DFT results

transition state for F penetration into the Mo(111) surface, end states: most stable surface site and most stable subsurface site down to 2.15 Å, moving atom: the most weakly adsorbed of 3 F per cell (5.8 nm⁻²), others remain adsorbed by rev-vdW-DF2 → height of F above the clean surface's top atoms -1.42 Å, distance from F to the nearest Mo 2.03 Å, distance from F to the nearest other F of the layer 3.76 Å, Bader charge of F -0.80 e